According to DFT (r2SCAN), ZrPtP (P-6m2) has an absorptive part of the interband relative permittivity at 0.5 eV of 5.5, an absorptive part of the interband relative permittivity at 0.75 eV of 5.7, an absorptive part of the interband relative permittivity at 1 eV of 7.6, an absorptive part of the interband relative permittivity at 1.25 eV of 11, an absorptive part of the interband relative permittivity at 1.5 eV of 11 and an absorptive part of the interband relative permittivity at 2 eV of 18.